DFT results

Formula & Space group & System & measured & Method & Remark & Result \\
\hline
K & Im-3m & - & electron–phonon coupling constant = 0.13 (empirical, from tunnelling, Tc and specific heat) & DFT-PBEsol & - & electron-phonon coupling parameter 0.125; 300 K electron mean free path 37.59 nm \\
CaSn & Cmcm & - & - & DFT-PBEsol & - & electron-phonon coupling parameter 0.383; 300 K electron mean free path 7.673 nm \\
CsCl-type LiAg & - & - & - & DFT-r2SCAN & - & electron-phonon coupling parameter 0.410; 300 K electron mean free path 14.47 nm \\
B2 ScRu & - & - & - & DFT-r2SCAN & - & electron-phonon coupling parameter 0.368; 300 K electron mean free path 11.12 nm \\
C15 ZrMo2 & Fd-3m & at 5 GPa & - & DFT-PBEsol & - & electron-phonon coupling parameter 0.293; 300 K electron mean free path 9.710 nm \\
ScMg & Pm-3m & on the lattice of ScAg & - & DFT-PBEsol & - & electron-phonon coupling parameter 0.372; 300 K electron mean free path 3.530 nm \\
B2 IrAl & Pm-3m & -1.5% biaxial strain in (001), no Poisson relaxation & - & DFT-r2SCAN & doubtful & electron-phonon coupling parameter 0.102 \\
ZrLi & Pm-3m & cell parameters taken from ZrRu & - & DFT-PBEsol & - & electron-phonon coupling parameter 0.708; 300 K electron mean free path 3.026 nm \\
LaB6 & Pm-3m & pressurized to 10 GPa & LaB6 (Pm-3m) at ambient pressure: electron–phonon coupling constant = 0.33 (by McMillan's formula, from superconducting transition temperature) & DFT-PBEsol & - & electron-phonon coupling parameter 0.186; 300 K electron mean free path 30.52 nm \\
B32 LiZn & - & - & - & DFT-PBEsol & - & electron-phonon coupling parameter 0.422; 300 K electron mean free path 11.91 nm \\
NbW & Pm-3m & - & - & DFT-r2SCAN & - & electron-phonon coupling parameter 0.278; 300 K electron mean free path 15.59 nm \\
Pt & Fm-3m & -2.4% uniaxial strain parallel to [110] & unstrained Pt (Fm-3m): electron–phonon coupling constant = 0.6 (empirical, from tunnelling, Tc and specific heat) & DFT-r2SCAN & - & electron-phonon coupling parameter 0.686; 300 K electron mean free path 5.353 nm \\
LiPd7 & Fm-3m & - & - & DFT-PBEsol & - & electron-phonon coupling parameter 0.325; 300 K electron mean free path 6.815 nm \\
CsCl-type YAu & - & - & - & DFT-r2SCAN & - & electron-phonon coupling parameter 0.569; 300 K electron mean free path 4.847 nm \\
L12 Ni3Ge & Pm-3m & - & - & DFT-r2SCAN & doubtful & electron-phonon coupling parameter 0.120; 300 K electron mean free path 10.22 nm \\
B2 MgAg & Pm-3m & +2.4% biaxial strain in the (110) plane, other dimensions held & - & DFT-PBEsol & - & electron-phonon coupling parameter 0.275; 300 K electron mean free path 21.69 nm \\
Al & Fm-3m & - & electron–phonon coupling constant = 0.38 (by McMillan's formula) & DFT-r2SCAN & - & electron-phonon coupling parameter 0.373; 300 K electron mean free path 27.25 nm \\
BaAu2 & P6/mmm & biaxially strained by -0.5% in the (10-10) plane & - & DFT-PBEsol & - & electron-phonon coupling parameter 0.309; 300 K electron mean free path 12.49 nm \\
Li & Fm-3m & +3.6% biaxial strain in (110), no Poisson relaxation & unstrained Li (phase not stated): electron–phonon coupling constant = 0.41 (empirical, from tunnelling, Tc and specific heat) & DFT-PBEsol & - & electron-phonon coupling parameter 0.348; 300 K electron mean free path 11.67 nm \\
Ti3AlB & Pm-3m & on the lattice of Ti3AlC & - & DFT-PBEsol & - & electron-phonon coupling parameter 0.424; 300 K electron mean free path 3.057 nm \\
B2 ScCu & - & cell parameters taken from ScPt & - & DFT-PBEsol & - & electron-phonon coupling parameter 0.476; 300 K electron mean free path 4.025 nm \\
CrB-type NiB & - & - & - & DFT-r2SCAN & - & electron-phonon coupling parameter 0.229; 300 K electron mean free path 12.09 nm \\
A15 V3Ir & - & - & - & DFT-PBEsol & - & electron-phonon coupling parameter 0.328; 300 K electron mean free path 5.615 nm \\
cubic Laves phase LuAl2 & - & - & - & DFT-r2SCAN & - & electron-phonon coupling parameter 0.353; 300 K electron mean free path 7.847 nm \\